c-BN, Va_B–O_N, charge -1, spin 1/2, about Cs symmetry, nucleus: N with 4 B at 1.56 to 1.59 Å, 2.44 Å from the atom with the most spin by r2SCAN on HSE06 geometries => ¹⁴N quadrupole coupling constant e²qQ/h 0.07 MHz, spin density integrated over the atom's Voronoi cell 0.036 electrons